DFT results

compound & system & method & remark & result \\
\hline
zinc-blende SiGe & selenium atom occupying a silicon lattice site, an ordered alloy, charge 0, atom: Si with 4 Ge at 2.38 to 2.40 Å, 3.9 Å from the defect & r2SCAN ΔSCF & such values missed their lab check; one k-point can split like atoms by about 0.3 eV; the frozen core may make Si's shifts 10 to 20% too large & Si 2p BE shift vs. pristine crystal 0.08 eV; initial-state term of ΔE_B(Si 2p) (defective minus perfect crystal) 0.09 eV; final-state contribution to the Si 2p core-level shift relative to the perfect crystal -0.01 eV \\
pyrrole adsorbed on Co(0001), with a full layer of H in fcc hollows & coverage 1.19 per nm², intact & r2SCAN+rVV10 & - & surface distortion energy 0.01 eV; deformation energy of the adsorbate 0.00 eV; interaction energy of the deformed adsorbate and surface -0.53 eV; nonlocal dispersion contribution to the adsorption energy -0.34 eV \\